Simulation summary

r2SCAN gives hexagonal Hf₆RuBi₂ (P6̄2m, no. 189) an unscreened free-electron (Drude) plasma energy of 3.25 eV, a minimum unscreened plasma energy over polarizations of 1.81 eV, a lowest plasmon excitation energy of 18.01 eV, a total solar absorptance of an opaque surface of 45 %, a T_vis of a 10 nm film of 22 % and a width of the photon-energy range with hyperbolic dispersion of 0.00 eV.
r2SCAN gives orthorhombic VW₆Mo₅ (Immm, no. 71) an unscreened free-electron (Drude) plasma energy of 6.54 eV, a minimum unscreened plasma energy over polarizations of 6.23 eV, a lowest plasmon excitation energy of 12.47 eV, a total solar absorptance of an opaque surface of 36 %, a T_vis of a 10 nm film of 18 % and a width of the photon-energy range with hyperbolic dispersion of 0.00 eV.